Computed values

[DFT (r2SCAN)] Zr8B3 (I4/mmm): formation enthalpy = -0.20 eV/atom
[DFT (r2SCAN)] GdRu4Sn4Sb2 (I-42m): formation enthalpy = -0.38 eV/atom
[DFT (r2SCAN)] Rb10Cd2O7 (R-3): formation enthalpy = -1.10 eV/atom
[r2SCAN+rVV10] NbOBr2 (C2): formation enthalpy = -1.78 eV/atom
[r2SCAN+rVV10] HfGeTe3 (R-3): formation enthalpy = -0.48 eV/atom
[r2SCAN+rVV10] Tl5Cu3Br9 (Cm): formation enthalpy = -0.69 eV/atom
[HSE06+D3] 1T-GeS2 (P-3m1), no spin: formation enthalpy = -0.31 eV/atom [lab value: GeS2 (phase not stated): formation enthalpy -125.4 kJ/mol, or -0.4332 eV/atom (298 K)]
[DFT (r2SCAN)] Mg2MnCu3 (R-3m): formation enthalpy = -0.05 eV/atom
[r2SCAN+U] LiFeF4 (P2_1/c): formation enthalpy = -2.82 eV/atom
[DFT (r2SCAN)] ZrMnAl (P6_3/mmc): formation enthalpy = -0.37 eV/atom
[r2SCAN+rVV10] TeSe2 (C2): formation enthalpy = -0.01 eV/atom
[DFT-PBE] Ti3B8 (C2/m): formation enthalpy = -0.81 eV/atom